First-principles data

According to r²SCAN and r²SCAN+rVV10, CuGa5Te8 [C2] has an ε_s of 13.1.
At the r2SCAN level, rhombohedral Sr₆YSc(BO₃)₆ [R3̄, #148] shows an ε_s of 11.1.
According to r2SCAN, monoclinic Ca₃Al₂P₄ [C2/c, #15] has an ε_s of 16.6.
At the r2SCAN level, hexagonal strontium chlorovanadate [P6₃/m, #176] shows an ε_s of 10.8.
According to r²SCAN and r²SCAN+rVV10, monoclinic PtGeSe₄ [C2/m, #12] has an ε_s of 18.0.
According to r2SCAN, trigonal CaZn₂P₂ [P3̄m1, #164] has an ε_s of 17.5.
According to r²SCAN and HSE06, γ-manganese monoselenide has an ε_s of 7.8. When MnSe (α, Fm-3m) is measured, the static permittivity is 22.6 (infrared reflectivity dispersion analysis).
According to r²SCAN and r²SCAN+rVV10, orthorhombic Sr₂ZnAsP [Cmc2₁, #36] has an ε_s of 16.2.
At the r²SCAN and r²SCAN+rVV10 level, Ba2TmInSe5 [Cmc21] shows an ε_s of 13.0.
At the r²SCAN and r²SCAN+rVV10 level, monoclinic Zr(H₂PO₄)(PO₄)·2H₂O [P2₁, #4] shows an ε_s of 7.2.
At the r²SCAN and r²SCAN+rVV10 level, rhombohedral RbTbS₂ [R3̄m, #166] shows an ε_s of 11.2.
At the r2SCAN level, tetragonal RhSnSbO₆ [P4₂nm, #102] shows an ε_s of 10.8.